P on S's site in Ag3Al5S9 (P1) was studied in r2SCAN, against HSE06's band edges, where its defect's acceptor level, above the valence-band top equals 0.49 eV and its defect's deepest level, from the nearer band edge equals 0.49 eV.
monoclinic CaDy2Se4 (P2/m) was studied in HSE06 (remark: 4f levels left out), where its theoretical band gap equals 1.86 eV.